r2SCAN + SOC run on AgScMo2O8 (P-3m1), electrons finished: S (300 K, doping 1e+18 cm⁻³) = -705 uV/K, S (300 K, doping 1e+19 cm⁻³) = -507 uV/K, S (300 K, doping 1e+20 cm⁻³) = -312 uV/K, S (300 K, doping 1e+21 cm⁻³) = -138 uV/K